DFT results

- gaseous GeF(NH2)3, name: triaminofluorogermane: r2SCAN-D4//ωB97X-D3(BJ) (remark: not checked against measurements; the ion is at best metastable) adiabatic electron affinity -0.28 eV, anion vertical detachment energy 1.67 eV
- the gas-phase dissociative ionization e⁻ + TaOCl → TaO + Cl⁺ + 2 e⁻: CCSD(T)//ωB97X-D3(BJ) (remark: not checked against measurements; a ground state's spin is unsure; lacks the spin-orbit correction) thermochemical threshold energy at 0 K 17.26 eV
- SiO$_2$(101) surface in the α-cristobalite phase with a silanol number of 4.9 OH/nm² (single silanols), etch step (*O)2SiF2 + CF4(g) → (*O)SiF3 + *OCF3 (CF4 breaking the Si-O back bond; once the site has reacted with 1 HF), 1.63 nm² supercell: transition-state theory on HSE06-D3(BJ)//r2SCAN+rVV10 (remark: r2SCAN+rVV10 missed its lab check on barriers) log10 of the rate of crossing the barrier in s⁻¹ (from the gas at 1 Torr, per free site, 25 °C) -55.6, log10 of the rate of crossing the barrier in s⁻¹ (from the gas at 1 Torr, per free site, 250 °C) -31.2, log10 of the rate of crossing the barrier in s⁻¹ (from the gas at 1 Torr, per free site, 600 °C) -18.0, log10 of the rate constant of crossing the barrier in s⁻¹ (from the adsorbed state, 25 °C) -47.5, log10 of the rate constant of crossing the barrier in s⁻¹ (from the adsorbed state, 250 °C) -22.4
- CH4 adsorbed on Si(110), with one H on each top Si atom, coverage 0.80 per nm², intact: HSE06-D3//r2SCAN+rVV10 (remark: not checked against measurements) adsorption energy (negative if bound) -0.12 eV
- net deposition reaction Ni(CH$_2$CHCH$_2$)$_2$ (g) + 2 SiH$_4$ (g) -> NiSi$_2$ (s) + 3 C$_2$H$_2$ (g) + 6 H$_2$ (g): optB88-vdW//rev-vdW-DF2 (remark: this method missed its lab check, putting depositions too far uphill) electronic reaction energy 4.91 eV, reaction free energy with each gas at 1 bar (200 °C) 0.53 eV, reaction free energy with each gas at 1 bar (300 °C) -0.23 eV, reaction free energy with each gas at 1 bar (400 °C) -1.02 eV
- dissociation step *SiH$_2$CH$_2$CHCH$_2$ → *CH$_2$CHCH$_2$ + *SiH$_2$ on the (100) facet of CoSi terminated by both Co and Si: RPBE//rev-vdW-DF2 activation barrier from the adsorbed reactant 1.08 eV
- CH$_3$CH$_2$CHC on Al/Rh-terminated RhAl(110): r2SCAN+rVV10//rev-vdW-DF2 (remark: the same calculation in rev-vdW-DF2 missed its lab check) formation energy (against CH4(g) and H2(g)) 4.01 eV
- gas-phase reaction WHCl3 → WCl2 + HCl: PBE0-D3(BJ) (remark: not checked against measurements; a ground state's spin is unsure) reaction enthalpy at 298 K 271.5 kJ/mol, reaction entropy at 298 K and 1 bar 145 J/(mol K)